Calculated properties

p(2×2) asymmetric-dimer reconstruction of clean Si(100), Ta atom (in C12H29N3Ta; bonded to 3 N, and to Si of the surface) of reacted Ta(NtBu)(NEt2)3 (split into C12H29N3Ta (on Si) and C4H10N (on Si)), adsorbed at an areal density of 0.42/nm² by HSE06 ΔSCF on r2SCAN+rVV10 geometries (remark: its lab check passed, but had no case like this; its calibration, in a metal, may not carry over; other products may be lower; less sure, as electrons probably drifted into a level that the hole pulls down; less sure for a transition metal in a compound) => BE(Ta 4f7/2) relative to E<sub>vac</sub> of the surface prior to adsorption (single-line experimental calibration) 29.46 eV
single Al adatom on Al(111) with a 3:1 Al:Mo mixed surface layer by transition-state theory on RPBE with PBEsol's prefactor (remark: not checked against measurements; the added element's arrangement is assumed) => Γ<sub>hop</sub> per path in the easiest direction at 25 °C 60000 s⁻¹, Γ<sub>hop</sub> per path in the easiest direction at 100 °C 2.2e+06 s⁻¹, Γ<sub>hop</sub> per path in the easiest direction at 250 °C 1.3e+08 s⁻¹, Γ<sub>hop</sub> per path in the easiest direction at 400 °C 1.2e+09 s⁻¹
h-BN, nearest-neighbor Si<sub>B</sub>–V<sub>N</sub> pair, at the measured lattice, charge +2, atom: B with 2 N at 1.39 to 1.40 Å, 1.5 Å from the defect by PBEsol ΔSCF on r2SCAN geometries (remark: such values missed their lab check, which had only other elements) => B 1s XPS chemical shift relative to the defect-free host 2.47 eV
ordered Mg<sub>0.125</sub>Zn<sub>0.875</sub>Se in #216, H<sub>i</sub> defect, ordered alloy, at the chemical-potential limit that minimizes the defect formation energy, μ_H = -0.71 eV referenced to the element by r2SCAN with HSE06 band edges (remark: a lower state may be missing; not checked against measurements) => formation energy in the +1 charge state with the Fermi level at the valence band maximum 0.70 eV, formation energy in the -1 charge state with the Fermi level at the valence band maximum 3.99 eV, midgap formation energy 1.94 eV
Nb in Im-3m, B trapped at a vacancy, B next to 11 Nb, including the vacancy's formation, B taken from α-rhombohedral B by r2SCAN+rVV10 on rescaled r2SCAN geometries (remark: not checked against measurements) => dissolution energy neglecting zero-point vibrations 1.40 eV
CaTiO<sub>3</sub> perovskite, 1 Ca replaced by K and 1 Ti replaced by Nb, 8 formula units, disorder modeled by one quasirandom supercell at zero stress by LDA (remark: not checked against measurements; the perovskite cell's tilts and polarity may come from its cation order) => relative energy ΔE referenced to 0.875 perovskite CaTiO<sub>3</sub> and 0.125 perovskite KNbO<sub>3</sub> 84.6 meV per formula unit
Na<sub>2</sub>Si<sub>2</sub>O<sub>5</sub> in the amorphous state, one H2 molecule, at one cell's bottleneck, in a ring of 2 Na, 3 Si and 5 O atoms, centred 1.74 Å from the nearest atom of the undisturbed glass, closest contact H to O 2.01 Å by r2SCAN+rVV10 (remark: not checked against measurements; a learned potential made the glass; bonds of the glass change) => E<sub>TS</sub> − E<sub>gas</sub> for permeation (TS: highest point of the easiest path through the glass, gas: free-gas reference state) 0.61 eV, migration energy E<sub>m</sub> (deepest site to the peak of the lowest-barrier path across the glass) 0.74 eV, permeation-barrier zero-point correction ΔE<sub>ZPE</sub> 0.15 eV
a-InGaZnO (In:Ga:Zn = 3:2:1), O atom (bonded to 1 In, 1 Ga and 1 Zn at 1.83 to 2.15 Å) (the higher in coupling of 2 such), pristine, quenched model 7 by HSE06 on r2SCAN geometries (remark: such values missed their lab check; a learned potential made the glass) => oxygen-17 quadrupolar coupling C_Q 6.11 MHz
a-InGaZnO (In:Ga:Zn = 2:1:1), Zn atom (bonded to 5 O; 3.93 Å from the defect) at an O vacancy (charge +2; the missing O was bonded to 3 In and 1 Zn; nearest metals In at 2.2 Å, In at 2.4 Å, In at 2.4 Å, Zn at 2.9 Å and Ga at 3.5 Å) by LAK on r2SCAN geometries (remark: such values missed their lab check; a learned potential made the glass; includes a lasting rearrangement of the glass) => electric quadrupole interaction constant C_Q(⁶⁷Zn) -16.9 MHz
rearranged form of amorphous SiO2 with OH, then modified (added HF: 0.7 per nm²), recoil ejection of SiF(OH) from the surface, kick along the outward normal to the group SiF(OH) as a whole, which has 2 Si-O bonds to the surface and whose Si lies 2.58 Å below the highest atom, 1.45 nm² cell at 0 K by r2SCAN (remark: a learned potential made the glass) => average Si-O bond length to the surface before the kick 1.61 Å, intragroup Si-O bond length before the kick 1.59 Å, intragroup Si-F bond length before the kick 1.59 Å, intragroup O-H bond length before the kick 0.98 Å, net Bader charge on the group before the kick 1.60 e, Bader charge on the kicked Si atom before the kick 3.24 e
fully NH-covered TiN(111), with NH on the N sites that continue the bulk lattice, Si atom (in C4H13N2Si; bonded to H and 2 N, and to N of the surface) of the adsorbed product of the step N-H* + SiH(NMe2)3 → N-SiH(NMe2)2* + HNMe2, adsorbed at an areal density of 1.08/nm² by r2SCAN ΔSCF on r2SCAN+rVV10 geometries (remark: not checked against measurements; an idealized termination; the product may have lower forms) => initial-state part of the Si 2p3/2 shift (relative to Si bonded to H and 3 N in gaseous SiH(NMe2)3, after adding the adsorbate-free surface's work function) -0.29 eV
(001)-oriented polar orthorhombic ZrO<sub>2</sub> (space group Pca2_1) between short-circuited (110)-oriented tungsten electrodes, 8 cation planes thick, bcc W strained to fit the film, abrupt single-domain model, polarization counted from cubic fluorite, with 1 O added for each outermost cation at its top interface, polarized away from the top interface, planes counted from the interface that the polarization points away from by r2SCAN+rVV10 (remark: not checked against measurements) => mean Bader charge per cation in cation plane 1 2.67 e, mean Bader charge per cation in cation plane 2 2.68 e, mean Bader charge per cation in cation plane 3 2.68 e, mean Bader charge per cation in cation plane 4 2.68 e, mean Bader charge per cation in cation plane 5 2.68 e, mean Bader charge per cation in cation plane 6 2.68 e
Ga<sub>2</sub>O<sub>3</sub> in the amorphous state, O atom (bonded to 4 Ga; 3.47 Å from the defect) at an O vacancy holding one H (charge +1; as H on metal; the missing O was bonded to 3 Ga; nearest metals Ga at 1.9 Å, Ga at 2.2 Å, Ga at 2.6 Å, Ga at 2.7 Å and Ga at 2.9 Å) by r2SCAN (remark: such values missed their lab check; a learned potential made the glass) => oxygen-17 quadrupolar coupling C_Q 2.41 MHz, η<sub>Q</sub> 0.55
ScF<sub>3</sub>(100) slab at its fivefold-coordinated site, ligand transfer F* + HI → I* + HF, which hands I to a top Sc atom (originally bonded to 5 F), 1.62 nm² surface cell by ωB97M-V//r2SCAN+rVV10 (remark: r2SCAN+rVV10 missed its lab check on barriers; a barrierless path may exist; a higher saddle may lie on the way; a more strongly bound state lies off this path; the saddle covers only a later part of the step; the saddle may be that of another motion) => effective barrier including desorption, defined as the largest rise from any state to a later state 0.73 eV
zinc-blende GaP, nearest-neighbor N<sub>P</sub>–V<sub>Ga</sub> pair, charge -1, spin 1, about C3v symmetry, nucleus: Ga with 4 P at 2.36 to 2.39 Å, 2.36 Å from the atom with the most spin, mean of 6 alike by r2SCAN on HSE06 geometries => spin density integrated over the atom's Voronoi cell 0.017 electrons
CNH(a) → CN(a) + H(a) on the Al-terminated (100) face of NiAl by r2SCAN+rVV10//rev-vdW-DF2 (remark: not checked against measurements) => reaction energy relative to isolated adsorbed species, without coadsorbate interactions 0.14 eV
AlAs (F-43m) at a substitutional Ge doping level of 3.4×10²⁰ cm⁻³ (Al-site dopant fraction x = 1.56%), periodically repeated neutral dopants, lattice constants fixed at the undoped r2SCAN values, no SOC by LAK on r2SCAN geometries (remark: not checked against measurements) => calculated ⟨E⟩ − E<sub>v</sub> of the majority-spin impurity band in the bandgap 1.85 eV, calculated energy of the in-gap impurity band bottom in the majority-spin channel with respect to the valence band edge 1.58 eV, calculated upper limit of the majority-spin band of impurity gap states above the valence-band maximum (VBM) 1.92 eV, fractional occupancy f of the majority-spin impurity band within the gap 98 %, Ge character of the majority-spin in-gap impurity band 30 %, contribution of the atoms neighboring Ge to the majority-spin in-gap impurity band 45 %
CH<sub>4</sub> adsorbed on the CH<sub>3</sub>-precovered Si-terminated CoSi<sub>2</sub>(111) surface (5.4 CH<sub>3</sub>/nm²), surface cell area 1.12 nm² by rev-vdW-DF2 (remark: the surface itself rearranges) => net adsorbate charge (Bader partitioning of the electron density) -0.01 e, adsorption-induced work function change -0.04 eV, highest harmonic wavenumber of the adsorbate 3054 cm-1
the reaction Al(C2H5)3* → Al(C2H5)2* + C2H5* on Al-terminated Al3Ta(110) precovered with 2.9 N(CH3)2 per nm², 1.4 nm² cell by harmonic transition-state theory on RPBE//rev-vdW-DF2 (remark: it may split as it lands; the layer rearranges into a higher form than its reference, and a lower one may exist; may be too fast, as any rise to the separated fragments isn't counted; the reactant is unbound in this method, so this means little) => decadic logarithm of the forward rate coefficient in s⁻¹ at 200 °C -3.9, decadic logarithm of the forward rate coefficient in s⁻¹ at 300 °C -1.5, decadic logarithm of the forward rate coefficient in s⁻¹ at 400 °C 0.3
beta-Si<sub>3</sub>N<sub>4</sub>, As<sub>Si</sub> defect, defect charge -3, off-center As resembling an interstitial next to a vacancy, scattering by free carriers excluded, 1e20 defects per cm³ by r2SCAN + T-matrix and Boltzmann transport (remark: this method missed its lab check on dopants that give free carriers; the defect's scattering is probably a little low; this method makes the pure crystal's conductivity far too high) => phonon thermal conductivity normal to the c-axis at 300 K 52.4 W m-1 K-1, κ<sub>ph</sub>(300 K) along c 83.0 W m-1 K-1
amorphous InGaZnO<sub>4</sub> surface carrying 6.9 × 10¹⁴ OH/cm², band of the Hf-O stretch of O bonded to Hf and two Zn (mixed with the symmetric Zn-O stretch of O bonded to Hf and two Zn; one mode per cell) at the reacting site after the step O-H* + O-HfCl3* → (O)2HfCl2* + HCl (earlier: HfCl4 binds at O-H and loses Cl as HCl), cell area 1.2 nm² by PBEsol (remark: one small patch, and a learned potential made the glass; the product may have lower forms) => d<sub>avg</sub> of the bonds involved in the stretching mode 1.938 Å
antiferrodistortive SrTiO<sub>3</sub>, Zn<sub>Ti</sub> defect, N↑ − N↓ equivalent to 0 μB at q = 0 and 1 μB at q = -1 by DD-r2SCAN (remark: one charge is never the lowest (negative U); depends on the cell's size; may include a distortion of the host itself) => mass-weighted structural difference ΔQ = (Σ m<sub>i</sub> ΔR_i²)^½ between charge states 0 and -1 5.27 amu^½ Å, largest shift in atomic position between the relaxed 0 and -1 charge states 0.93 Å
Si<sub>3</sub>H<sub>8</sub>* → SiH<sub>3</sub>SiH<sub>2</sub>* + SiH<sub>3</sub>* on Si-precovered (14.4 nm⁻²) Ru/Si-terminated CsCl-type RuSi(110), surface cell area 0.97 nm² by r2SCAN+rVV10//rev-vdW-DF2 (remark: the same calculation in rev-vdW-DF2 missed its lab check on clean surfaces' barriers; the surface itself rearranges) => reverse E<sub>a</sub> relative to isolated adsorbed products 1.60 eV
one Zr atom filling a single Co vacancy 0.9 Å beneath the Co/Si-terminated (100) facet of CoSi, Zr moves off-site on relaxation by BEEF-vdW on rescaled rev-vdW-DF2 geometries (remark: the same calculation in rev-vdW-DF2 missed its lab check on pure metals; run without spin, though it may be magnetic; a host atom moved far off its site) => ΔE<sub>seg</sub> (this site minus the equivalent site at 4.3 Å depth) -2.91 eV
amorphous WO3, reaction W-O + H2S → W-SH + H-O of one molecule with one W-O bond, at one 1.7 Å bond picked for a low transition state, with the attacked W bonded to 4 O, and the leaving O to 1 W by transition-state theory on r2SCAN+rVV10 (remark: not checked against measurements; a learned potential made the glass; other bonds change too; its cells are open ones, with large voids; the search is unsure in glasses with a metal; includes the molecule's move from another atom, where it may react more easily; the attacked bond doesn't fully break; no tunnelling or back reaction) => log10 of the first-order rate constant in s⁻¹ at 400 °C for a molecule adjacent to the bond 9.0, log10 of the first-order rate constant in s⁻¹ at 900 °C for a molecule adjacent to the bond 10.5
2H-MoS<sub>2</sub> (P63/mmc) substitutionally doped with phosphorus to 5.8×10²⁰ cm⁻³ (1.56% of the sulfur sites), layered bulk, neutral dopants in a periodic supercell, undoped r2SCAN+rVV10 lattice parameters, without SOC by HSE06 on r2SCAN+rVV10 geometries (remark: this method missed its lab check) => calculated hole-induced band gap change in the pristine host (jellium model, equal carrier density) -0.048 eV, Drude effective mass of the pure host with as many valence-band holes on a homogeneous negative background 0.764 m_0, unscreened Drude plasma frequency of the pure host with equivalent jellium-compensated hole doping 1.02 eV
amorphous In-Zn-O with In:Zn = 5:1, O atom (of a hydroxyl; neighbours Zn at 1.91 Å (which has 3 O), Zn at 1.96 Å (4 O); H at 1.000 Å; 1.0 Å from the defect) at interstitial H (charge -1; as a hydroxyl; nearest metals Zn at 2.4 Å, Zn at 2.4 Å, Zn at 2.5 Å, In at 2.5 Å and In at 3.1 Å) by LAK ΔSCF on r2SCAN geometries (remark: a learned potential made the glass; metals trap two of the electrons, and in HSE06 such forms are almost never as stable as charge +1; includes a lasting rearrangement of the glass; without the cell's charged background, about 0.2 eV higher per unit of positive charge) => O 1s core-level binding energy shift relative to the O average in the defect-free film 0.76 eV
4H polytype SiC(11-20), adsorbed H coverage 1.9 nm⁻² on the initially clean surface, 1.07 nm² surface cell by r2SCAN+rVV10 (remark: this method missed its lab check on level shifts) => vacuum-referenced VBM of the slab's upper half -5.48 eV, LUMO level of the upper half of the slab relative to vacuum -4.44 eV
B-Ta<sub>2</sub>O<sub>5</sub> in #15, Pd<sub>Ta</sub> defect by r2SCAN with HSE06 band edges (remark: less sure for a partly filled d or f shell; the host's gap is unsure) => transition level ε(1+/0) measured from the VBM 0.91 eV, donor ionization energy (1+/0) 3.83 eV, acceptor ionization energy (0/1-) 1.30 eV, transition level ε(0/1-) measured down from the CBM 3.44 eV, transition level ε(1-/2-) measured from the VBM 2.71 eV, transition level ε(1-/2-) measured down from the CBM 2.03 eV
substitutional nitrogen (N_O) near the interface in an amorphous Al<sub>2</sub>O<sub>3</sub>-on-InGa<sub>3</sub>Zn<sub>2</sub>O<sub>8</sub> stack, both layers amorphous, 1.8 Å into the amorphous Al2O3 from interface 1, at a site bonded to 2 Al + 1 Ga, Fermi level at the VBM of amorphous InGa3Zn2O8, against N2 molecules and O2 molecules by HSE06 (remark: one site in one model; not checked against measurements) => formation energy for a defect charge of +1 2.87 eV, formation energy for a defect charge of 0 4.80 eV, formation energy for a defect charge of -1 7.26 eV
baddeleyite-type HfO<sub>2</sub>, nearest-neighbor F<sub>O</sub>–La<sub>Hf</sub> pair, charge +1, spin 1/2, on the O site with 3 Hf at a mean 2.08 Å, about C1 symmetry, nucleus: Hf with 7 O at 2.02 to 2.28 Å, 3.92 Å from the atom with the most spin by PBEsol on HSE06 geometries => spin density integrated over the atom's Voronoi cell 0.006 electrons
reaction H2O* + O* → 2 OH* on Si-terminated NbSi2(10-12) precovered with 13.7 O per nm², surface cell area 1.53 nm² by rev-vdW-DF2 (remark: this method missed its lab check on clean surfaces' barriers; the layer has a lower arrangement that the search missed; the surface itself rearranges; the layer rearranges into a higher form than its reference, and a lower one may exist; may include a further rebuilding of the surface; the barrier may be too low, as DFT didn't follow the whole path) => transition-state destabilisation relative to the clean surface, both energies referenced to the gas (positive = less stable) -0.52 eV